Calculated properties

DFT-LDA gives Ag1 Ca2 Cd1 [No. 225] an atomic volume of 23.8 A^3/atom.

r2SCAN+D3(BJ)-ATM predicts that CaLa2TiO6 [C2/m] has an atomic volume of 13.5 A^3/atom.

Tersoff (force field) gives GeSi3 [Pmmn] an atomic volume of 20.6 A^3/atom.

HSE06 hybrid DFT predicts that Hg1 Se2 Zn1 [No. 33] has an atomic volume of 26.1 A^3/atom.

r2SCAN+SOC gives Al7 Ru1 [No. 123] an atomic volume of 15.1 A^3/atom.

DFT (PBEsol) gives Cs1 P1 S3 [No. 71] an atomic volume of 29.8 A^3/atom.

rVV10 gives At4 Ca3 I2 [No. 2] an atomic volume of 42.1 A^3/atom.

MACE-MPA-0 (machine-learned potential) gives Sc2GeN [P63/mmc] an atomic volume of 15.5 A^3/atom.